DFT results

NdCu2BS4 (space group P3121) by r²SCAN => incompressibility 93 GPa